First-principles data

NbWMo (P3m1), neutral W-site vacancy (V_W), 27-atom simulation cell, with respect to the elemental phases by PBEsol => E_f 4.18 eV
NaCuSe (Cmme), neutral Na vacancy, under +0.8% of biaxial strain in the (110) plane, 24-atom cell, from the pure elements by LDA (remark: doubtful: it includes the strain energy of another functional's geometry) => E_f 1.57 eV
K₃TaNb₂O₉ (P4mm), neutral O-site vacancy (V_O) (site 3 of 6), 30-atom simulation cell, with respect to the elemental phases by PBEsol => E_f 5.93 eV
GeBi₂Sb₂Te₇ (P3m1), neutral Bi antisite on the Sb site (Bi_Sb) (site 1 of 2), 36-atom simulation cell, with respect to the elemental phases by rev-vdW-DF2 => E_f -0.24 eV
BiRuO₃ (R3c), neutral Bi antisite on the Ru site (Bi_Ru), 30-atom simulation cell, with respect to the elemental phases by SevenNet-0 (machine-learned potential) (remark: doubtful: it relaxed to a cell whose proportions differ from the given one's by over 8%) => E_f -0.27 eV
CdSnO₃ (R32), neutral Sn-site vacancy (V_Sn), 30-atom simulation cell, with respect to the elemental phases by PBEsol => E_f 10.45 eV
GeSi₇ (C2/m), neutral Ge-site vacancy (V_Ge), 32-atom host supercell, Ge-rich regime by optB88-vdW (remark: doubtful: it includes the strain energy of another functional's geometry) => E_f 3.15 eV
W₂SSe₃ (P3m1), neutral Se-site vacancy (V_Se) (site 3 of 3), 24-atom simulation cell, with respect to the elemental phases by PBE (remark: doubtful: it includes the strain energy of another functional's geometry) => E_f 2.49 eV
WMoN2 (Pmc21), neutral N vacancy (next to 4 Mo and 2 W), 32-atom cell, from the pure elements by SevenNet-0 (machine-learned potential) => E_f 1.54 eV
InGaSb₂ (P4̄m2), neutral Ga-site vacancy (V_Ga) (site 1 of 2), 24-atom simulation cell, with respect to the elemental phases by RPBE (remark: doubtful: it includes the strain energy of another functional's geometry) => E_f 2.05 eV
NiTe₂ (Pa3̄), neutral Ni antisite on the Te site (Ni_Te), 24-atom host supercell, Te-rich regime by PBE (remark: doubtful: it includes the strain energy of another functional's geometry) => E_f 2.32 eV
CdPtF₆ (R3̄), neutral Pt-site vacancy (V_Pt), 32-atom simulation cell, with respect to the elemental phases by LDA (remark: doubtful: it includes the strain energy of another functional's geometry) => E_f 10.09 eV